At the rigid-ion Morse (force field) level, Sr2ZnO3 (Immm) shows an arithmetic mean of the Voigt and Reuss shear moduli of 43.72 GPa, an isotropic Young's modulus in the Voigt–Reuss–Hill (VRH) scheme of 112.2 GPa, a polycrystalline Poisson's ratio ν (Hill average) of 0.283, a polycrystalline P-wave velocity of 5.205 km s⁻¹, a polycrystalline transverse sound velocity of 2.863 km s⁻¹ and an elastic-constant Debye temperature T_D of 385.4 K.
According to MACE-MPA-0 (machine-learned potential), Sc2IrCu (Fm-3m) ((110)-plane biaxial strain: +2.4%, cell clamped out of plane) (remark: without LO-TO splitting) has a maximum zone-center phonon frequency (no LO-TO splitting) of 199 cm^-1.